Y4Ga12Sn (space group Im-3m) / r²SCAN / unscreened plasma frequency 4.55 eV / root-mean-square Fermi velocity 5.96 ×10⁵ m/s / ρ0 × λ 16.4 ×10⁻¹⁶ Ω m²
Mn2FeInC (space group P4/mmm) / r²SCAN (remark: metallic, and in good metals electrons carry most of the heat) / K/μ 1.71 / longitudinal sound velocity vL 5.57 km/s / shear sound velocity 3.19 km/s / average acoustic velocity 3.54 km/s / Debye temperature 448 K / κL,min 1.2 W m⁻¹ K⁻¹
CdBeTe2 (space group Pmn21) / r2SCAN+rVV10 / K/μ 2.10 / longitudinal sound velocity vL 3.79 km/s / shear sound velocity 2.04 km/s / average acoustic velocity 2.28 km/s / Debye temperature 224 K / κL,min 0.48 W m⁻¹ K⁻¹
Ta2Nb5Mo4 (space group C2/m) / r²SCAN / unscreened plasma frequency 6.49 eV / root-mean-square Fermi velocity 5.84 ×10⁵ m/s / ρ0 × λ 7.40 ×10⁻¹⁶ Ω m² / minimum unscreened plasma frequency 5.61 eV / largest principal plasma frequency 7.37 eV / figure of merit ρλ along the optimal transport axis 5.82 ×10⁻¹⁶ Ω m²